DFT results

We ran DFT (PBE) on CaPd2As2 (space group I4/mmm) (+3% biaxial strain in the (001) plane) and found that its lowest q = 0 optical phonon frequency ν$_{opt}$ (minus sign if imaginary) is -40.29 cm⁻¹.

When tetragonal RuAl$_{2}$ (space group I4/mmm) (uniaxially strained by -1% along [100]) is calculated with DFT (PBEsol), the lowest q = 0 optical phonon frequency ν$_{opt}$ (minus sign if imaginary) is 253.6 cm⁻¹.

We ran DFT (PBEsol) on orthorhombic InGa$_{2}$As$_{2}$Sb (space group Imm2) and found that its lowest q = 0 optical phonon frequency ν$_{opt}$ (minus sign if imaginary) is 44.26 cm⁻¹.

When trigonal CdZnAsI (space group P3m1) is calculated with PBE+D3(BJ), the lowest q = 0 optical phonon frequency ν$_{opt}$ (minus sign if imaginary) is 28.20 cm⁻¹.

When InAl3N4 (space group P3m1) (-1.5% biaxial strain in the (0001) plane, other dimensions held) is calculated with DFT (PBEsol), the lowest q = 0 optical phonon frequency ν$_{opt}$ (minus sign if imaginary) is 91.99 cm⁻¹ and the mean electronic dielectric constant ε$_{∞}$ is 5.316.

When PtCdS2 (space group P4/mmm) is calculated with DFT (PBEsol), the lowest q = 0 optical phonon frequency ν$_{opt}$ (minus sign if imaginary) is 46.62 cm⁻¹.

We ran PBE+D3(BJ) on AlPS2Te2 (space group C2) (+1.5% biaxial strain in the (001) plane) and found that its lowest q = 0 optical phonon frequency ν$_{opt}$ (minus sign if imaginary) is 46.75 cm⁻¹.

When CsCl-type potassium iodide (+1.6% isotropic strain within the (110) plane) is calculated with DFT (PBEsol), the lowest q = 0 optical phonon frequency ν$_{opt}$ (minus sign if imaginary) is 63.27 cm⁻¹, the mean electronic dielectric constant ε$_{∞}$ is 3.359 and the isotropically averaged refractive index n(λ → ∞) is 1.833. Experimentally, unstrained KI (cubic, Fm-3m) has a refractive index of 1.667 (at 589 nm). Experimentally, unstrained KI (rock-salt, Fm-3m) has an electronic permittivity of 2.69 (square of optical refractive index).

We ran DFT (PBEsol) on cubic RbWO$_{3}$ (space group Pm$\bar{3}$m) and found that its lowest q = 0 optical phonon frequency ν$_{opt}$ (minus sign if imaginary) is 163.5 cm⁻¹.

When monoclinic In$_{2}$Ga$_{3}$AlP$_{6}$ (space group Cm) is calculated with GFN1-xTB (tight binding), the lowest q = 0 optical phonon frequency ν$_{opt}$ (minus sign if imaginary) is 41.96 cm⁻¹.

When t-selenium (-0.8% isotropic strain within the (10$\bar{1}$0) plane) is calculated with PBEsol+D3(BJ), the lowest q = 0 optical phonon frequency ν$_{opt}$ (minus sign if imaginary) is 128.8 cm⁻¹.

We ran MACE-MPA-0 (machine-learned potential) on rhombohedral Cu$_{2}$ReMoO$_{6}$ (space group R$\bar{3}$) and found that its lowest q = 0 optical phonon frequency ν$_{opt}$ (minus sign if imaginary) is 88.72 cm⁻¹.

When L21 ZrCu$_{2}$Al is calculated with EAM (force field), the lowest q = 0 optical phonon frequency ν$_{opt}$ (minus sign if imaginary) is 156.6 cm⁻¹.

We ran MACE-MPA-0 (machine-learned potential) on B1 zirconium mononitride (-3% isotropic strain within the (001) plane) and found that its lowest q = 0 optical phonon frequency ν$_{opt}$ (minus sign if imaginary) is 398.5 cm⁻¹.

When Sc2InPAs2 (space group P-6m2) is calculated with SevenNet-l3i5 (machine-learned potential), the lowest q = 0 optical phonon frequency ν$_{opt}$ (minus sign if imaginary) is -39.57 cm⁻¹.

When GaCu2InO4 (space group P-3m1) is calculated with MACE-MPA-0 (machine-learned potential), the lowest q = 0 optical phonon frequency ν$_{opt}$ (minus sign if imaginary) is 44.70 cm⁻¹.

We ran MACE-MPA-0+D3(BJ) (machine-learned potential) on cubic indium(III) fluoride (space group Pm$\bar{3}$m) and found that its lowest q = 0 optical phonon frequency ν$_{opt}$ (minus sign if imaginary) is 111.7 cm⁻¹.

We ran DFT-LDA on cubic silver tantalate (space group Pm$\bar{3}$m) and found that its lowest q = 0 optical phonon frequency ν$_{opt}$ (minus sign if imaginary) is 67.49 cm⁻¹.

We ran SevenNet-0 (machine-learned potential) on Ga2AsSb (space group P3m1) and found that its lowest q = 0 optical phonon frequency ν$_{opt}$ (minus sign if imaginary) is 51.55 cm⁻¹.

We ran AM05 on rhombohedral boron subphosphide (space group R$\bar{3}$m) and found that its lowest q = 0 optical phonon frequency ν$_{opt}$ (minus sign if imaginary) is 324.4 cm⁻¹.

We ran DFT (PBE) on tetragonal strontium hafnate (space group I4/mcm) (uniaxial [100] strain of +2.25%, laterally clamped) and found that its lowest q = 0 optical phonon frequency ν$_{opt}$ (minus sign if imaginary) is -86.16 cm⁻¹, its mean electronic dielectric constant ε$_{∞}$ is 4.368 and its isotropically averaged refractive index n(λ → ∞) is 2.090.

We ran bond-order (force field) on zinc-blende CdSe (space group F-43m) (-1% biaxial strain in the (001) plane) and found that its lowest q = 0 optical phonon frequency ν$_{opt}$ (minus sign if imaginary) is 228.6 cm⁻¹.

We ran PBE+D3(BJ) on rhombohedral Mg$_{2}$SnSiO$_{6}$ (space group R3) and found that its lowest q = 0 optical phonon frequency ν$_{opt}$ (minus sign if imaginary) is 193.8 cm⁻¹.

When tetragonal CoPtSi$_{2}$ (space group P4/mmm) is calculated with PET-OMat-S (machine-learned potential) (remark: doubtful: it relaxed to a cell whose proportions differ from the given one's by over 8%), the lowest q = 0 optical phonon frequency ν$_{opt}$ (minus sign if imaginary) is 45.47 cm⁻¹.

When orthorhombic InGaAlSb$_{3}$ (space group Imm2) (+1% isotropic strain within the (100) plane) is calculated with DFT (PBEsol), the lowest q = 0 optical phonon frequency ν$_{opt}$ (minus sign if imaginary) is 41.50 cm⁻¹.

We ran DFT (PBEsol) on Pb2HfZrO6 (space group P4/mmm) and found that its lowest q = 0 optical phonon frequency ν$_{opt}$ (minus sign if imaginary) is -123.9 cm⁻¹.

When tetragonal cobalt distannide (space group I4/mcm) (+1.5% isotropic strain within the (001) plane) is calculated with PET-OMat-S (machine-learned potential), the lowest q = 0 optical phonon frequency ν$_{opt}$ (minus sign if imaginary) is 93.82 cm⁻¹.

When a free-standing 2D crystal of boron nitride (uniaxial Δa/a$_{0}$ = -2.4%, with a the shortest lattice vector) is calculated with non-SCC DFTB+LJ (tight binding), the lowest q = 0 optical phonon frequency ν$_{opt}$ (minus sign if imaginary) is 702.3 cm⁻¹.

We ran DFT (PBE) on KScO2 (space group R-3m) (+1.6% biaxial strain in the (0001) plane, other dimensions held) and found that its lowest q = 0 optical phonon frequency ν$_{opt}$ (minus sign if imaginary) is 112.8 cm⁻¹.

When hexagonal silicon dioxide (space group P6$_{2}$22) (uniaxial [0001] strain of +1%, laterally clamped) is calculated with Vashishta (force field), the lowest q = 0 optical phonon frequency ν$_{opt}$ (minus sign if imaginary) is -95.88 cm⁻¹.

We ran rigid-ion Morse (force field) on ZnSiO3 (space group Pnma) and found that its lowest q = 0 optical phonon frequency ν$_{opt}$ (minus sign if imaginary) is 105.6 cm⁻¹.

When tetragonal Ge$_{3}$Si (space group P$\bar{4}$m2) (uniaxially strained by -0.75% along [100]) is calculated with GFN1-xTB (tight binding), the lowest q = 0 optical phonon frequency ν$_{opt}$ (minus sign if imaginary) is 69.30 cm⁻¹.